Q: What does r²SCAN give for Y5Tl2Al2 (Cmce)?
A: The first-step magnesium uptake by weight of starting material is 8.0 %.

Task: estimate the r²SCAN result for GaPuSb2 (C2221).
Answer: first-step magnesium uptake by weight of starting material 8.3 %

Task: estimate the r²SCAN result for Hf2N3Ti (I4/mmm).
Answer: first-step magnesium uptake by weight of starting material 0.9 %

Q: What does r²SCAN give for Ni8SiP2 (Immm)?
A: The first-step magnesium uptake by weight of starting material is 2.4 %.